Computed values

formula, case, theory, remark, result
amorphous HfO2 with 6.7 OH per nm², "reaction O-H* + SiH3Cl → O-SiH3* + HCl, 1.19 nm² cell", HSE06-D3(BJ)//r2SCAN+rVV10, not checked against measurements; one patch of a glass that a learned potential made, "E(separated products) − E(separated reactants), with the surface annealed -0.34 eV"
bare W(110) slab, "reaction MoCl5 → MoCl4* + Cl* at a full inhibitor layer of pinacolborane (bound by HBpin → BC6H12O2* + ½ H2; 2.7 per nm²), less one molecule per cell,, lateral cell area 1.48 nm², under 10 Pa of gas", transition-state theory on rev-vdW-DF2//r2SCAN+rVV10, "not checked against measurements; from a constrained structure, not a true saddle; with estimated vibrations", "Arrhenius parameter Ea for the rate constant from the adsorbed state at 400 °C 0.58 eV; lg(k/s⁻¹) for the reaction starting from the adsorbed state, 400 °C 8.9; log10 of the reaction probability at 400 °C 0.0"